When C8H12O2S (space group P21) is calculated with r2SCAN+rVV10, the electron density of states mass is 5.7 m_e, the effective density of conduction states at 300 K is 3.4e+20 per cm³, the distance to the next conduction band is 0.03 eV, the hole mass is 32 m_e, the hole density of states mass is 20 m_e and the effective density of valence states at 300 K is 2.2e+21 per cm³.
When C$_{8}$H$_{8}$N$_{4}$O$_{2}$S (space group Cc, monoclinic) is calculated with r2SCAN+rVV10, the electron effective mass is 6.50 m_e.
We ran r²SCAN on SrAg$_{2}$Au (space group Cmcm, orthorhombic) and found that its states at Fermi level with spin-orbit coupling is 0.31 per eV per atom.
We ran r2SCAN+rVV10 on Rb$_{2}$PaU$_{2}$Se$_{6}$ (space group C2/m, monoclinic) and found that its magnetisation is 0.22 T.
When SrMg$_{11}$Pd (space group C2/m, monoclinic) is calculated with r²SCAN, the bulk modulus is 41 GPa.
When Y$_{2}$IrCu$_{3}$Ga$_{4}$ (space group P-4m2, tetragonal) is calculated with r²SCAN, the nearest neighbours (Cu–Ga) is 2.37 Å, the nearest neighbours (Ir–Ga) is 2.46 Å and the nearest neighbours (Y–Cu) is 3.10 Å.
We ran r2SCAN+U shifted to the HSE06 gap on Li$_{2}$AgCrCl$_{6}$ (space group R3, rhombohedral) and found that its refractive index at long wavelengths is 1.93, its electronic permittivity is 3.72, its refractive index at 589 nm is 2.01, its birefringence at long wavelengths is 0.014, its birefringence at 589 nm is 0.020 and its Abbe number is 13.
We ran r²SCAN on LaNiPO (space group P4/nmm, tetragonal) and found that its interband ε2 (3 eV) is 5.8 and its interband ε2 (5 eV) is 4.9.
We ran r2SCAN+rVV10 on Na$_{2}$AgSnCl$_{6}$ (space group R3, rhombohedral) and found that its wavelength (dip in reflectance) is 600 nm and its reflectance (dip in reflectance) is 3 %.
When Dy$_{2}$Zn$_{17}$ (space group R-3m, rhombohedral) is calculated with r²SCAN, the plasma frequency is 4.43 eV, the rms Fermi velocity is 7.58 ×10⁵ m/s, the resistivity times mean free path is 19.7 ×10⁻¹⁶ Ω m², the lowest plasma frequency is 4.36 eV, the highest plasma frequency is 4.58 eV and the resistivity times mean free path along best axis is 19.0 ×10⁻¹⁶ Ω m².
We ran r2SCAN with spin–orbit coupling on MgSeF$_{6}$ (space group P2$_{1}$/c, monoclinic) and found that its r2SCAN gap with the coupling is 4.87 eV.
We ran r2SCAN+rVV10 on ZrGeSeS$_{3}$ (space group Cmc2$_{1}$, orthorhombic) and found that its hole density of states mass is 0.79 m_e, its effective density of valence states at 300 K is 1.7e+19 per cm³ and its distance to the next valence band is 0.71 eV.
When MnCr$_{2}$TeO$_{8}$ (space group Cmmm, orthorhombic) is calculated with r2SCAN+U, the bulk modulus is 223 GPa.
When Cu5Zn6 (space group Immm) is calculated with r²SCAN, the resistivity times mean free path along worst axis is 9.48 ×10⁻¹⁶ Ω m².
We ran r²SCAN on Tm4Ir7Ge6 (space group Im-3m) and found that its mean Bader charge (Tm) is 1.75 e, its mean Bader charge (Ir) is -0.99 e and its mean Bader charge (Ge) is -0.01 e.
When AlNb$_{3}$(PO$_{4}$)$_{6}$ (space group R3, rhombohedral) is calculated with r2SCAN shifted to the HSE06 gap, the refractive index at 589 nm (across c) is 1.82 and the refractive index at 589 nm (along c) is 1.80.